Calculated properties

At the vdW-DF2 level, the (010) surface plane of Ti2ScN2 (Immm) (slab thickness = 10.3 Å) (remark: doubtful: it includes the strain energy of another functional's geometry) shows a surface energy per unit area of 1.5 J/m².
According to DFT (PBEsol), the (100) surface of NiSn4 (P4/nbm) (6.3 Å film) has a surface energy per unit area of 0.4 J/m².